First-principles data

formula & symmetry & case & functional & remark & result \\
\hline
EuAg$_4$In$_8$ & C2/m & point defect v$_{\mathrm{In}}^{0}$ (site 2 of 4), 26-site supercell & PBEsol & - & density of states within about 0.4 eV of the Fermi level 0.679 states/eV per atom; spin polarisation near the Fermi level 48.83 %; net spin moment of the cell 14.01 μB; largest spin moment on one atom 6.878 μB \\
LaPd4Sn2 & P42/mnm & (001) surface, 10.6 Å film & BEEF-vdW & doubtful: it includes the strain energy of another functional's geometry & surface energy 1.16 J/m2 \\
VPd$_3$Cu$_2$ & - & film with its surfaces parallel to the (101) planes, ~13 Å slab cut parallel to {301} of the tetragonal parent structure, with Ag occupying the outermost Cu sites & HSE06 & - & work function 4.28 eV \\
Ti$_3$V$_2$C$_5$ & C2/m & point defect Va$_{\mathrm{C}}^{0}$ (site 2 of 3), supercell size: 30 atoms, reference: pure elements & PET-OMAD-S (machine-learned potential) & - & formation energy 0.36 eV \\
YbPb (101) & P4/mmm & slab thickness = 11.0 Å & PET-OMat-S (machine-learned potential) & - & surface energy 0.57 J/m2 \\
CdZn$_4$SeTe$_4$ (11$\bar{2}$0) & R3m & slab thickness = 6.4 Å & LDA & - & electron affinity 3.66 eV \\
PdPt$_{11}$Te$_6$ & Cm & mid pair & PBEsol & doubtful: the cells may differ in a second way, such as a distortion that only some of them made, so their differences needn't come from the stated change & interaction energy of the pair (negative for attraction) 0.204 eV \\
TaS2H & R3m & I substituting for S (site 1 of 2), 1 in 14 & mBEEF & doubtful: it includes the strain energy of another functional's geometry & substitution energy 2.29 eV \\
BiAlTe$_3$ (010) & P2$_1$/m & slab thickness = 16.6 Å & PBEsol & - & mean distance to the nearest neighbour 2.732 Å; distance between the film's outermost nuclei 15.79 Å; shortest distance between two atoms 2.567 Å \\
Hg$_2$Mo$_2$O$_7$ & P$\bar{1}$ & point defect Ag$_{\mathrm{Hg}}$ (site 2 of 2), substitution level 1/8 & LDA & - & theoretical widest gap near the Fermi level 1.203 eV; theoretical gap between filled and empty levels 0.000 eV \\
MoW$_2$Ge$_3$Si$_3$ & Amm2 & - & r2SCAN & - & volume 14.2 Å³/atom \\
Y$_8$P$_3$S$_4$ & C2/m & point defect v$_{\mathrm{P}}^{0}$ (site 2 of 2), 30-site supercell & r2SCAN & - & density of states within about 0.4 eV of the Fermi level 0.402 states/eV per atom \\
Au2AgAl & P4/mmm & neutral Al-on-Au antisite, 32-atom cell & r2SCAN+SOC & - & density of states within about 0.4 eV of the Fermi level 0.269 states/eV per atom \\
Mg$_4$Hf$_3$ZrRh$_4$Ga$_4$ & P$\bar{4}$3m & - & PBEsol & - & formation energy -0.54 eV/atom \\
BaNi3Zn2 & P6/mmm & neutral Ni-on-Zn antisite, 36-atom cell, from the pure elements & PBEsol & - & formation energy 0.62 eV \\
tetragonal Zn4CsP2As & #123 & neutral point defect V_P, 32-atom cell & r2SCAN+D3(BJ) & - & theoretical gap between filled and empty levels 0.000 eV \\